compound	space group	case	method	remark	electron effective mass [m_e]	expt.
tetragonal SrCaSn$_{2}$O$_{6}$	P4/mmm	-	PW91	-	0.20	-
GaBP2	R3m	-	PBEsol+SOC	-	0.32	-
orthorhombic Sr$_{2}$HfPbO$_{6}$	Pmm2	-	GGA-PBE	-	0.27	-
rhombohedral CdZnSi$_{2}$O$_{6}$	R3	-	GGA-PBE	-	0.31	-
orthorhombic Cu$_{2}$AlGaO$_{4}$	Imm2	-	GGA-PBEsol	-	0.55	-
GeSiO4	Imm2	at 2.5 GPa	GGA-PBE	-	0.63	-
PbSnF2Cl2	P4mm	-	GLLB-SC	-	0.50	-
tetragonal Na$_{2}$SnPbI$_{6}$	P4/m	-	GGA-PBE	-	0.15	-
cubic RbKPtI$_{6}$	F$\bar{4}$3m	uniaxial strain ε = +1.5% along [111]	GGA-PBEsol	doubtful: the gap is so narrow that the bands may be inverted	0.28	-
YCuF2Cl2	P4mm	-	vdW-DF-cx	-	0.41	-
fergusonite YNbO$_{4}$	-	uniaxial strain ε = +0.75% along [001]	vdW-DF	doubtful: this method may have relaxed the cell to another structure than the given one	2.70	-
2H-SnS$_{2}$	-	-	GLLB-SC	-	0.42	-
rhombohedral ZrGeO$_{4}$	R$\bar{3}$m	+3.6% [1$\bar{1}$00]/[0001] shear strain	DFT-LDA	-	0.85	-
monoclinic YScAl$_{4}$N$_{6}$	Cm	-	r²SCAN	-	0.78	-
trigonal InGa$_{4}$AlN$_{6}$	P3m1	uniaxial strain ε = -2% along [0001]	revPBE	-	0.18	-
rhombohedral ScLaLuAlO$_{6}$	R3	in the ScLaBiAlO$_{6}$ lattice	r²SCAN	doubtful	2.00	-
tetragonal Lu$_{2}$ScAlO$_{6}$	I4/m	pressurized to 16 GPa	GGA-PBEsol	-	0.85	-
monoclinic SnGeSiS$_{6}$	Cc	pressurized to 2 GPa	GGA-PBE	-	0.50	-
4H-SiC	P63mc	+1% uniaxial strain along [0001]	GFN1-xTB (tight binding)	-	0.54	unstrained SiC (4H, P63mc): electron mass 0.36 m_e (300 K)
monoclinic Mg$_{4}$ZnCdO$_{6}$	Pm	+0.5% equibiaxial strain in (001)	r²SCAN	-	0.31	-
monoclinic Li$_{2}$CuF$_{4}$	P2$_{1}$/c	-	r²SCAN+D3(BJ)	doubtful	6.40	-
monoclinic Al$_{4}$P$_{3}$Sb	Cm	-	WC	doubtful	0.32	-
rhombohedral AlB$_{3}$N$_{2}$P$_{2}$	R3m	-	GGA-PBE	-	0.41	-
wurtzite CdS	-	+6.75% [0001]/[1$\bar{1}$00] shear strain	r²SCAN	-	0.15	unstrained CdS (P63mc): electron mass 0.2 m_e (0 K)
cubic BaTiO$_{3}$	-	-4.5% equibiaxial strain in (001)	GGA-PBE	-	0.57	unstrained BaTiO3 (phase not stated): electron mass 10 m_e (smallest effective mass, slightly oxygen-deficient)
rhombohedral AlGaS$_{3}$	R3c	-	RPBE	-	0.16	-
double perovskite LiLa$_{2}$RuO$_{6}$	-	-0.75% equibiaxial strain in (010)	vdW-DF2	-	1.53	-
cubic KLaHfPbO$_{6}$	F$\bar{4}$3m	-	WC	doubtful	0.39	-
α-BeCl2	Ibam	+3% uniaxial strain along [001]	r²SCAN+D3(BJ)	-	0.63	-
monoclinic ZrGeSiO$_{6}$	P2	-	GGA-PBE	-	0.84	-
rock-salt RbCl	-	-	DFT-LDA	-	0.38	electron mass 1.03 m_e (polaron mass, cyclotron resonance)
ScPb2TaO6	Imm2	Pmm2 order with 100% unlike pairs	GGA-PBE	-	0.32	-